r²SCAN run on monoclinic IrPtP in P21/c, monoclinic finished: calculated energy gap = 0.00 eV
HSE run on orthorhombic FeAsO4 in Pmn21, orthorhombic finished: calculated energy gap = 3.69 eV
HSE run on triclinic Mn2Sb3O5I3 in P-1, triclinic finished: calculated energy gap = 2.77 eV
HSE run on tetragonal ordered InBr0.2Cl0.8 in I4/m, tetragonal finished: calculated energy gap = 1.76 eV
HSE run on K2SbCl5 in P21/c finished: calculated energy gap = 4.22 eV
HSE run on orthorhombic CaY2H8 in Immm, orthorhombic finished: calculated energy gap = 1.31 eV
HSE run on Rb2GaF5 in P4/mmm finished: calculated energy gap = 7.95 eV
HSE run on rhombohedral Li8ReO6 in R-3, rhombohedral finished: calculated energy gap = 3.18 eV
HSE run on orthorhombic Ba2InSb2 in Cmc21, orthorhombic finished: calculated energy gap = 0.00 eV
HSE run on Gd2Ti2O7 in Cmc21 finished: calculated energy gap = 4.79 eV; vs experiment: Gd2Ti2O7 (cubic pyrochlore, Fd-3m): band gap 3.5 eV
HSE run on tetragonal NdBi2O4Br in P4/mmm, tetragonal (remark: 4f levels left out) finished: calculated energy gap = 2.14 eV
HSE run on triclinic C14H14N4 in P-1, triclinic finished: calculated energy gap = 4.31 eV
HSE run on triclinic ZnCoF5 in P-1, triclinic finished: calculated energy gap = 3.69 eV
HSE run on tetragonal Mg2AuGaSe4 in I-42m, tetragonal finished: calculated energy gap = 1.91 eV
r²SCAN run on rhombohedral RbNpF6 in R-3, rhombohedral finished: calculated energy gap = 1.29 eV
HSE run on trigonal Cs2LaGdS4 in P-3m1, trigonal finished: calculated energy gap = 3.19 eV
r²SCAN run on hexagonal ScNi2Al in P63/mmc, hexagonal finished: calculated energy gap = 0.00 eV
HSE run on monoclinic HfZr2S6 in C2/m, monoclinic finished: calculated energy gap = 1.70 eV
HSE run on monoclinic Mg2Cr2O7 in C2/m, monoclinic finished: calculated energy gap = 0.99 eV
r2SCAN+rVV10 run on triclinic Rb2TlPaI8 in P-1, triclinic finished: calculated energy gap = 0.88 eV
r²SCAN run on orthorhombic Mg5Pd6As in Cmmm, orthorhombic finished: calculated energy gap = 0.00 eV
r²SCAN run on rhombohedral Gd3AmZr4O14 in R-3m, rhombohedral finished: calculated energy gap = 0.92 eV
HSE run on tetragonal K2Ca2AsP in P4mm, tetragonal finished: calculated energy gap = 2.30 eV
HSE run on La2FeGeO6 in P-1 finished: calculated energy gap = 3.57 eV